{"formula": "wurtzite aluminium nitride", "case": "boron–vacancy defect pair (B_Al–V_N), charge 0, spin 1/2, about Cs symmetry, nucleus: N with 1 B at 1.60 Å and 3 Al at 1.90 to 1.94 Å, 1.6 Å from the atom with the most spin", "xc": "PBEsol on HSE06 geometries", "isotropic ¹⁴N hfcc [MHz]": 13.0, "nitrogen-14 anisotropic hyperfine parameter (A∥ − a)/2 [MHz]": 1.70, "C_Q(¹⁴N) [MHz]": 1.29, "Voronoi atomic spin population ρ [electrons]": 0.046}
{"formula": "wurtzite GaN", "sg": "P63mc", "case": "Mn on Ga's site next to interstitial F, charge 0, spin 3/2, about Cs symmetry, nucleus: N with 3 Ga at 1.93 to 2.05 Å and 1 Mn at 1.97 Å, 1.97 Å from the atom with the most spin, mean of 2 alike", "xc": "HSE", "isotropic ¹⁴N hfcc [MHz]": -2.34, "nitrogen-14 anisotropic hyperfine parameter (A∥ − a)/2 [MHz]": -3.11, "C_Q(¹⁴N) [MHz]": 2.03, "EFG asymmetry parameter η": 0.58, "Voronoi atomic spin population ρ [electrons]": -0.153, "local s-channel spin population (PAW-sphere projection) [electrons]": -0.005}